Compound	Case	Method	Remark	Peak cross-section of the O K-edge absorption (the only peak) [Mb]
low-density amorphous InGaZnO4 (5.24 g/cm³)	O atom (of a hydroxyl; neighbours Ga at 1.88 Å (which has 4 O), In at 2.17 Å (5 O); H at 0.977 Å; 0.98 Å from the defect) at interstitial H (charge +1; as a hydroxyl; nearest metals Ga at 2.3 Å, Zn at 2.5 Å, In at 2.6 Å, Ga at 2.8 Å and Zn at 3.4 Å), broadening = 1 eV, energy calibrated to expt. ZnO peak	r²SCAN with half a core hole	not checked against measurements; a learned potential made the glass; includes a lasting rearrangement of the glass	1.32